Computed values

α-VIr, +1.2% uniaxial deformation along [010] by r2SCAN -> longest distance from Ir to its first shell of neighbours 2.959 Å, mean transverse strain -0.383 %
Y2IrSi (space group #38) by r2SCAN -> longest distance from Ir to its first shell of neighbours 2.466 Å
VMnIrNi (space group Pmmm), +1% uniaxial strain along [100] by r2SCAN (remark: doubtful) -> longest distance from Ir to its first shell of neighbours 2.654 Å, mean transverse strain -0.351 %
Ir2In2B (space group #71), at a pressure of 3 GPa by r2SCAN -> longest distance from Ir to its first shell of neighbours 2.115 Å, change in volume -1.759 %
IrAl5 (space group #47), under biaxial strain of +2.4% in the (010) plane by r2SCAN -> longest distance from Ir to its first shell of neighbours 2.930 Å, strain normal to the (010) plane -2.179 %
Sr2IrCd (space group #8), under biaxial strain of +1.5% in the (001) plane by PBEsol -> longest distance from Ir to its first shell of neighbours 2.687 Å, strain normal to the (001) plane -2.008 %
MoIr5 (space group #65), at a pressure of 8 GPa by r2SCAN -> longest distance from Ir to its first shell of neighbours 2.799 Å, change in volume -2.090 %
CsRb2Ir3S6 (space group #8), under biaxial strain of -1% in the (001) plane by HSE06 -> longest distance from Ir to its first shell of neighbours 2.411 Å, strain normal to the (001) plane 0.726 %
arsenopyrite-type iridium pernitride, +2.4% uniaxial deformation along [010] by HSE06 -> longest distance from Ir to its first shell of neighbours 2.154 Å, mean transverse strain -0.266 %
TiIr (space group Cmmm) by r2SCAN -> longest distance from Ir to its first shell of neighbours 3.078 Å
YRuIr (space group #74), under biaxial strain of +3% in the (001) plane by r2SCAN -> longest distance from Ir to its first shell of neighbours 2.783 Å, strain normal to the (001) plane -3.594 %
Ir2CoNi (space group #12), -0.75% uniaxial deformation along [100] by r2SCAN -> longest distance from Ir to its first shell of neighbours 2.674 Å, mean transverse strain 0.168 %
MnIr2 (space group #65) by r2SCAN -> longest distance from Ir to its first shell of neighbours 2.746 Å
CoIrGe2 (space group Pmn21), -2% uniaxial strain along [010] by r2SCAN -> longest distance from Ir to its first shell of neighbours 3.150 Å, mean transverse strain 1.050 %
Ir5Pt (space group #65) by r2SCAN -> longest distance from Ir to its first shell of neighbours 2.766 Å